Simulation summary

Calculations on BaNiSe2O8 (space group R-3) with PBE0 yield a k at 589 nm of 0.000.